Simulation summary

| compound | space group | method | remark | mixing energy relative to InO and AlO in the I4/mmm structure [meV per atom] |
|---|---|---|---|---|
| Al$_{3}$InO$_{4}$ | Amm2 | B3PW91 | doubtful: the cell and its end members may not have kept one structure | -15.73 |